Computed values

Al6 Cu3 Y2 Zn8 (R-3m); DFT (r2SCAN); ρ 5.95 g/cc; E_coh 3.13 eV/atom; electronic DOS g(EF) 0.181 per eV per atom
Mo1 W1 (Fd-3m); DFT (r2SCAN); ρ 14.72 g/cc; formation energy with respect to competing phases 7 meV atom⁻¹; E_coh 6.80 eV/atom; electronic DOS g(EF) 0.51 per eV per atom
O6 Ta2 V1 (P42/mnm); r2SCAN+U; ρ 8.09 g/cc; formation energy with respect to competing phases -48 meV atom⁻¹
Pb4 Se5 Sr1 (I4/mmm); r2SCAN+rVV10; ρ 7.44 g/cc; formation energy with respect to competing phases 4 meV atom⁻¹; E_coh 3.80 eV/atom